Computed values

crystal, case, method, remark, NQCC C_Q for ¹⁷O [MHz], asymmetry parameter η of the electric field gradient tensor
underdense amorphous InGaZnO4 of density 5.53 g/cm³, "O atom (bonded to 2 Ga and 1 Zn; 3.09 Å from the defect) at interstitial H (charge -1; as a hydroxyl; nearest metals Ga at 2.4 Å, Zn at 2.5 Å, Zn at 2.5 Å, Zn at 2.9 Å and Ga at 3.1 Å)", r²SCAN, "such values missed their lab check; a learned potential made the glass; it may ionize in a larger cell; metals trap two of the electrons, and in HSE06 such forms are almost never as stable as charge +1; includes a lasting rearrangement of the glass", 4.29, 0.74